Computed values

Formula & Space group & System & Method & Remark & Binding energy E$_{b}$ (positive values indicate an attractive interaction) [eV] \\
\hline
Ru & P63/mmc & B-O pair (interstitial B and interstitial O), 96-site supercell, 3.16 Å apart, sharing 1 host neighbour, B beside 6 Ru, O beside 4 Ru & r2SCAN meta-GGA & not checked against measurements; may not be converged with the cell's size & -0.178 \\
molybdenum (Mo) & Im-3m & Ru_Mo-N_i pair, supercell of 108 sites, pair distance 4.84 Å, 1 shared host neighbour, N with 6 neighbouring Mo & RPBE on rescaled r2SCAN geometries & not checked against measurements; the interaction reaches far, so further shells and periodic images may matter & 0.178 \\